Formula; Space group; Case; Functional; Result
CsRbIrCl4Br2; I-4m2; -; DFT (r2SCAN); frequency of the lowest Γ-point optical mode (negative values denote imaginary frequencies) -129.0 cm^-1
BaCdCu2P2; P-3m1; -; DFT-PBEsol; formation energy from the elements -0.43 eV per atom
Pb5Si3Ge2; Cm; -; HSE03; density of states N(E) averaged over approximately E_F ± 0.2 eV 0.239 states/eV per atom
Au2C3S3; P-1; -; DFT-PBEsol; calculated E_gap 0.00 eV
ZrVNi2Ge4; P4mm; fixed ZrTiNi2Ge4 cell; BEEF-vdW; magnetization M 0.15 μ_B/atom
Ti4Mn3Rh; P4/mmm; -4.5% uniaxial strain along [110]; rSCAN; atomic volume 13.2 Å³/atom
Ir3Si; I4/mcm; (110) biaxial strain, ε = -1%; DFT-PBEsol; calculated E_gap 0.00 eV
FeAu12In3; P4/mmm; -; DFT (r2SCAN); formation energy from the elements -0.06 eV per atom
CaAg4P2; R-3m; -; PET-MAD-S 1.6 (machine-learned potential); "Hill shear modulus 24.17 GPa; polycrystalline Young's modulus (Hill) 64.93 GPa; C11 129.5 GPa; C12 67.29 GPa; C13 36.27 GPa; C33 97.81 GPa"
TaNbCo2Si4; P-4m2; -; DFT (r2SCAN); formation energy from the elements -0.20 eV per atom
AlB4N5; I-4m2; (100) biaxial strain, ε = -1.5%; PET-MAD-S 1.6+D3(BJ) (machine-learned potential); atomic volume 6.5 Å³/atom
NbPtAl; P-62m; -; DFT-PBEsol; atomic volume 15.7 Å³/atom
InSiO3; P-31m; -3% uniaxial strain along [1-100]; mBJ; average electron effective mass 0.46 m_e
TiNbMo6; P4/mmm; -; DFT-PBEsol; "density of states N(E) averaged over approximately E_F ± 0.2 eV 0.603 states/eV per atom; Hill shear modulus 99.74 GPa; polycrystalline Young's modulus (Hill) 263.8 GPa; C11 372.1 GPa; C12 210.7 GPa; C13 157.1 GPa"
Zr3ZnP; Cmcm; fixed Zr3SiP cell; DFT (r2SCAN); bulk elastic modulus 121 GPa
Pt6Se; R-3m; -; DFT-PBEsol; density of states N(E) averaged over approximately E_F ± 0.2 eV 0.644 states/eV per atom